compound  case  theory  remark  result
amorphous HfO2  reaction Hf-O + CH3OH → Hf-OCH3 + H-O of one molecule with one Hf-O bond, at one 2.17 Å bond picked as typical, with the attacked Hf bonded to 7 O, and the leaving O to 4 Hf at angles of 101°, 106° and 130° to the bond, in the product  r²SCAN+rVV10  a learned potential made the glass; other bonds change too; the attacked bond doesn't fully break  distance from the attacked Hf to the leaving O 2.17 Å; distance from the attacked Hf to the molecule's O 2.06 Å; distance from the molecule's O to the transferred H 2.93 Å; distance from the leaving O to the transferred H 1.03 Å
amorphous Hf2Si2O5N2  reaction Hf-O + HF → Hf-F + H-O of one molecule with one Hf-O bond, at one 2.02 Å bond picked for a low transition state, with the attacked Hf bonded to 6 O, and the leaving O to 2 Hf at an angle of 104° to the bond, in the product  r²SCAN+rVV10  a learned potential made the glass; other bonds change too; the molecule falls apart with no barrier; the attacked bond doesn't fully break  distance from the attacked Hf to the leaving O 2.36 Å; distance from the attacked Hf to the molecule's F 2.42 Å; distance from the molecule's F to the transferred H 2.07 Å; distance from the leaving O to the transferred H 0.98 Å
amorphous HfSiO4  reaction Hf-O + NH3 → Hf-NH2 + H-O of one molecule with one Hf-O bond, at one 2.07 Å bond picked as typical, with the attacked Hf bonded to 6 O, and the leaving O to 1 Si and 2 Hf at angles of 100° and 141° to the bond, in the product  r²SCAN+rVV10  a learned potential made the glass; other bonds change too; the attacked bond doesn't fully break  distance from the attacked Hf to the leaving O 2.19 Å; distance from the attacked Hf to the molecule's N 2.16 Å; distance from the molecule's N to the transferred H 2.96 Å; distance from the leaving O to the transferred H 0.98 Å